Computed values

1. 4H-SiC, Rh incorporated on the Si sublattice (Rh_Si), Si_h site, net magnetic moment 2 μB when the charge is -1 and 3 μB when it is -2: HISS (remark: such values missed their lab check) 0 K emission peak width (FWHM) for capture of a VBM hole by the -2 charge state 0.40 eV
2. polar orthorhombic HfO2 (space group 29) with cation-site Gd at 6.25% and compensating O vacancies on 1.56% of the O sublattice, coherently strained (001) film, +3% biaxial, disorder represented by one Hf30Gd2O63 quasirandom cell, single ferroelectric domain, 1-axis long, 3-axis parallel to the fluorite-referenced polarization: PBEsol (remark: not checked against measurements) substrate-clamped piezoelectric constant d33,f in the out-of-plane direction -9.86 pm/V
3. GaSb model cluster GaCl2(H2O)-SbH2 at the third transition state of its gallium–antimony bond cleavage by HF in aqueous medium, 3 further explicit waters, etchant at 1 mol/L, a path on which the metal first binds the new group; at this point: Ga-Sb breaks: B3LYP-D4/C-PCM Ga–Sb(leaving group) distance 2.972 angstrom, absolute value of the imaginary frequency 61 cm⁻¹
4. GeSi3 in P-4m2, Cr incorporated on the Si sublattice (Cr_Si), ordered alloy, Wyckoff position 2g with 2 Si and 2 Ge neighbors at an average distance of 2.38 Å: r2SCAN dNN(Cr–Si) at q = 0 2.42 angstrom, chromium displacement from the lattice site in the 0 charge state 0.03 angstrom, dNN(Cr–Si) at q = -1 2.41 angstrom, chromium displacement from the lattice site in the -1 charge state 0.11 angstrom